DFT results

CsCuS₄ [P2₁2₁2₁, no. 19], (010) surface, top layer S, then S (out of CsS), Cs (out of CsS) and CuS, from the bulk band edges / DFT-HSE06 / valence band maximum below the vacuum level: 5.6 eV
wurtzite-stannite Cu₂CdSiSe₄, (010) surface, top layer 2 Se, then 2 Cu, from the bulk band edges / DFT-HSE06 / valence band maximum below the vacuum level: 5.6 eV
Al₂SnTe [I4̄2d, no. 122], (001) surface, top layer a half-occupied layer of Al, then SnTe, from the bulk band edges / r2SCAN+rVV10 / valence band maximum below the vacuum level: 5.4 eV
Ag₃CuIn₄Te₈ [P4̄, no. 81], (110) surface, top layer Te, then Ag₂In₂Te₂, from the bulk band edges / r2SCAN+rVV10 / valence band maximum below the vacuum level: 5.1 eV
BaZrO3 [I4/mcm], (100) surface, ending in O over BaZrO, from the bulk band edges / DFT-HSE06 / valence band maximum below the vacuum level: 7.0 eV
Gd3CdAlS7 [P63], (11-20) surface, ending in Gd over GdS3, S, Gd and S, from the bulk band edges / DFT-r2SCAN / valence band maximum below the vacuum level: 4.9 eV
Sr4SnSe5 [I4], (110) surface, ending in half a plane of SnSe over SrSe, from the bulk band edges / r2SCAN+rVV10 / valence band maximum below the vacuum level: 4.8 eV
Ca(H₂PO₄)₂·H₂O [P1̄, no. 2], (010) surface, top layer H, then a half-occupied layer of O, H, O, H and O, from the bulk band edges / DFT-HSE06 / valence band maximum below the vacuum level: 8.7 eV
SrIrTeO₆ [P312, no. 149], (101̄1) surface, top layer O, then O and Te, from the bulk band edges / DFT-r2SCAN / valence band maximum below the vacuum level: 5.4 eV
orthorhombic bismuth tantalate, (101) surface, top layer Bi, then O, from the bulk band edges / DFT-r2SCAN / valence band maximum below the vacuum level: 5.8 eV
orthorhombic iron(II) disulfide, (010) surface, top layer S, then Fe, from the bulk band edges / DFT-r2SCAN / valence band maximum below the vacuum level: 5.1 eV
Mg(VO)₂(PO₄)₂ [P2₁/c, no. 14], (010) surface, top layer a half-occupied layer of O, then V, from the bulk band edges / DFT-HSE06 / valence band maximum below the vacuum level: 7.0 eV
Ca₄MnF₁₀ [R3̄m, no. 166], (0001) surface, top layer F, then Ca, F, F, Ca, F and F, from the bulk band edges / r2SCAN+U / valence band maximum below the vacuum level: 6.5 eV
Sr₃Cu₂Sc₂O₅S₂ [I4/mmm, no. 139], (103) surface, top layer ScO (out of CuScO₂), then O, from the bulk band edges / DFT-r2SCAN / valence band maximum below the vacuum level: 3.4 eV
C₃H₁₂Li₂N₆O₇S [C2/c, no. 15], (100) surface, top layer H, then O, from the bulk band edges / DFT-HSE06 / valence band maximum below the vacuum level: 7.3 eV
DyAgSe₂ [P2₁2₁2₁, no. 19], (011) surface, top layer Ag, then Se, from the bulk band edges / DFT-HSE06 (remark: 4f levels left out) / valence band maximum below the vacuum level: 5.8 eV